| Formula | Symmetry | Method | r²SCAN adsorption energy E_ads of molecularly adsorbed H2 [eV] |
|---|---|---|---|
| SbSc3Se2 (131) surface | C2/c, no. 15 | DFT (r2SCAN) | -0.18 |